DFT results

Q: What does r²SCAN+rVV10 give for AlN with dual cation substitution by Mg (8.33%) and Si (8.33%) in the layered-hexagonal (h-BN-type) phase, layers held planar (epitaxial constraint: wurtzite-phase (0001), biaxial strain -1%, single quasirandom configuration, Al40Mg4Si4N48) (remark: not checked against measurements)?
A: The unit-cell parameter a is 3.078 Å and the lattice parameter c is 4.475 Å.